{"formula": "cesium tetrahydridoborate", "case": "(001)-oriented film, about 14 Å thick (on the ordered crystal's own axes), with Cl for the outermost H", "xc": "GGA-PBEsol", "calculated energy band gap [eV]": 1.42}
{"formula": "AlIn₆P₆As", "sg": "No. 160", "case": "Ga(In) center (site 1 of 6), 1 in 18", "xc": "r2SCAN+D3(BJ)", "ΔE_sub [eV]": -0.20}
{"formula": "Ni₂Nb", "sg": "No. 194", "case": "(10-10) surface plane, 12.3 Å film", "xc": "DFT-LDA", "D(E) averaged from about 0.2 eV below to about 0.2 eV above E_F [states/eV per atom]": 1.352}
{"formula": "BaIr2In5", "sg": "Immm", "case": "(100) surface, 4.3 Å film", "xc": "GGA-PBEsol", "surface energy γ [J/m^2]": 0.88}